First-principles data

[HSE06 hybrid DFT] ω-Ti, Pb on a lattice site (14-fold site), substituted fraction x = 1/36 (remark: doubtful: the average over energy may be far from the value at the Fermi level itself, and can even change the other way): DOS near EF (about ±0.4 eV) = 0.641 states/eV per atom
[HSE12s] Cl5 Cs2 Mo1 O1 in I4mm, No. 107, (1 0 0) facet, 14.3 Å thick: theoretical energy band gap = 3.02 eV
[rMS-RPBEl] Cu1 Mg3 Pt2 Y3 in P31m, No. 157, neutral vacant Pt site, simulation box of 27 atoms: DOS near EF (about ±0.4 eV) = 0.726 states/eV per atom
[r2SCAN meta-GGA] epsilon1-Cu3Ge in Pmmn, No. 59, (1 0 0) facet, 6.2 Å thick: DOS near EF (about ±0.2 eV) = 0.383 states/eV per atom
[r2SCAN+rVV10] graphite (C) in P63/mmc, No. 194, Zn on a lattice site (site 1 of 2), substituted fraction x = 1/48 (remark: doubtful: the cell's symmetry or starting geometry may have kept it from a lower structure): substitution energy = 9.86 eV
[PET-OMat-S (machine-learned potential)] MoMnGaC in P-3m1: E_form = -0.16 eV/atom
[HSE06 hybrid DFT] Au2 Lu2 Sn1 in P42/mnm, No. 136, (1 0 0) facet, 11.6 Å thick: E_vac − EF = 3.67 eV
[r2SCAN+SOC] Hf3Ta2S3Se7 in P3m1, Sb substituting for Se (site 4 of 7), 1 in 21 (remark: doubtful: it includes the strain energy of another functional's geometry): substitution energy = 2.80 eV